Computed values

## InY₃La₁₂ (space group P4/mmm), neutral La vacancy (site 3 of 5), 32-atom simulation cell
r2SCAN results
remark: doubtful: the cells may differ in a second way, such as a distortion that only some of them made, so their differences needn't come from the stated change
maximum host-atom displacement: 1.155 Å

## W₂TaB₄ (space group Immm), neutral H interstitial, 35-atom simulation cell
r2SCAN results
maximum host-atom displacement: 0.073 Å